Calculations on the (01-12) Pd2SnSe3 surface (space group P-3m1, trigonal) with r2SCAN yield a surface energy of 0.39 J/m².

Calculations on the (151) HoPt4 surface (space group Cmmm, orthorhombic) with r2SCAN yield a work function of 4.65 eV.